Simulation summary

formula	space group	system	functional	remark	electron effective mass m* [mₑ]
orthorhombic Ga₅N₂P₂As	Imm2, #44	-2% uniaxial strain along [010]	PBEsol	doubtful: the gap is so narrow that the bands may be inverted	0.06
C2H9N4O4As	Cc	on the lattice of C2H9N4O4P	r²SCAN+D3(BJ)	doubtful	3.50
O	C2/m	at 1.5 GPa	rev-vdW-DF2	doubtful	1.24
orthorhombic Cu₂ZnI₄	Fmm2, #42	-	r²SCAN-L	-	0.28
chalcopyrite AgGaS2	I-42d	-0.8% biaxial strain in the (110) plane	PBEsol	-	0.14
monoclinic ZrS₃	P2₁/m, #11	+4.5% shear strain between [001] and [010]	rev-vdW-DF2	-	0.76
scheelite-type CaSeO₄	-	-	SCAN	-	0.55
orthorhombic ordered In₀.₄Al₀.₆As₀.₆Sb₀.₄	Imm2, #44	+0.5% biaxial strain in the (001) plane	r2SCAN	-	0.09